- SnCu2RbCl8 (P-1, no. 2): r2SCAN+U+rVV10 net moment 0.0 μB per atom
- Sr2Pb2EuCu3O8 (P4/mmm): r2SCAN net moment 0.0 μB per atom
- Cu2Nb3Ti2 (C2/m, no. 12): r2SCAN net moment 0.3 μB per atom
- Ti6Sn2O (I4/mmm): r2SCAN net moment 0.0 μB per atom